At the DFT-HSE06 level, ordered Mg0.8Zn0.2O (space group Cmcm, #63) shows a smallest vertical energy difference, up to 5 eV, between the electron band and the next band near the conduction band edge in HSE06 of 1.61 eV.
According to DFT-HSE06, Ga4Al2O9 (gallium aluminum oxide) (space group C2/m, #12) (carriers: electrons) has a smallest vertical energy difference, up to 5 eV, between the electron band and the next band near the conduction band edge in HSE06 of 0.75 eV.
At the DFT-HSE06 level, BeSiN2 (space group Pmc21, #26) shows a smallest vertical energy difference, up to 5 eV, between the electron band and the next band near the conduction band edge in HSE06 of 2.17 eV.
At the DFT-HSE06 level, InPO4 (space group Pnma) (carriers: electrons) shows a smallest vertical energy difference, up to 5 eV, between the electron band and the next band near the conduction band edge in HSE06 of 1.38 eV.